Crystal & Symmetry & System & Functional & Remark & Result \\
\hline
Cr2Ag2SbS6(010) surface & C2/m & 5.4 Å thick & HISS & - & electron affinity χ 4.55 eV \\
Ta2C (ditantalum carbide) & P-31m & (10-10) facet, 17.1 Å thick & SG4 & - & E_vac − EF 3.41 eV \\
Mg2OS & Pmmn & neutral magnesium self-interstitial, 32-atom supercell & HSE06 hybrid DFT & doubtful: the moment doesn't fit the electron count, so bands are partly filled on this k-mesh & calculated largest energy gap near the Fermi level 3.044 eV; calculated HOMO-LUMO energy gap ΔEHL 0.000 eV; net magnetic moment of the simulation cell (spin only) 0.750 μB; highest spin magnetic moment among all atomic sites 0.163 μB \\
MgTi3O6 & R-3 & (11-20) surface, 10.3 Å film & HISS & - & calculated minimum direct band gap 1.989 eV \\